rhombohedral InGa (R-3m, #166)
functional: DFT-PBEsol
volume: 22 Å³ per atom

rhombohedral Hg2STe (R3m, #160), constrained to the Cd2STe lattice
functional: DFT-PBEsol
calculated band gap: 0.0 eV

WSiC2 (P3m1), -1.5% uniaxial strain along [11-20]
functional: DFT-PBE
density of states within about 0.4 eV of the Fermi level: 0.334 states/eV per atom

tetragonal tantala (Ta2O5) (I4/mmm, #139)
functional: DFT-PBEsol
formation energy: -2.7 eV per atom
observed: Ta2O5 (phase not stated): formation enthalpy -2060 kJ/mol

hexagonal titanium dioxide (TiO2) (P6222, #180), biaxially strained by +2% in the (10-10) plane
functional: GLLB-SC
remark: doubtful
electron effective mass: 1.43 electron masses
observed: unstrained TiO2 (anatase, I41/amd): electron mass 1 m_e (single crystal)

Sr2HfTiO6 (P4/mmm)
functional: DFT-PBE
volume: 13 Å³ per atom

cubic LaGdB12 (Fm-3m, #225), -1% axial strain in the [110] direction
functional: DFT-PBEsol
density of states within about 0.4 eV of the Fermi level: 0.356 states/eV per atom
spin polarisation near the Fermi level: -68.07 %
largest spin moment on one atom: 6.620 μB
energy relative to the unstrained cell: 0.725 meV/atom
uniaxial stress, positive in tension: -2.269 GPa

orthorhombic Ba2TiSnO6 (Pmm2, #25), biaxially strained by +0.5% in the (010) plane
functional: rigid-ion Morse (force field)
remark: doubtful
volume: 14 Å³ per atom

Sr2MnS4 (I4/mmm)
functional: PET-OMat-S (machine-learned potential)
remark: without LO-TO splitting
highest zone-center phonon: 291 cm⁻¹

Ti3MoAl8 (Amm2), -0.75% uniaxial strain along [100]
functional: EAM (force field)
energy relative to the unstrained cell: 0.091 meV/atom
uniaxial stress, positive in tension: -0.243 GPa

trigonal germanium carbide (GeC) (P3m1, #156), biaxially strained by -3% in the (0001) plane
functional: PBEsol0
calculated smallest direct gap: 5.187 eV

GeSn2C2 (Imm2)
functional: rev-vdW-DF2
volume: 18 Å³ per atom

monoclinic GeSi2O6 (C2, #5)
functional: PBE0@PBE
calculated smallest direct gap: 7.261 eV

rhombohedral Li2TaNbO6 (R3, #146), biaxially strained by -1.5% in the (0001) plane
functional: DFT-PBEsol
remark: doubtful
electron effective mass: 2.18 electron masses

trigonal Hf2ZrS3Se3 (P3m1, #156), biaxially strained by +0.75% in the (0001) plane
functional: r²SCAN+D3(BJ)
strain normal to the (0001) plane: -0.386 %

orthorhombic PdAu (Imma, #74)
functional: DFT-r2SCAN
density: 15.54 g/cm³
mean distance to the nearest neighbour: 2.838 Å
lattice constant a: 5.695 Å
lattice constant b: 8.026 Å
lattice constant c: 5.676 Å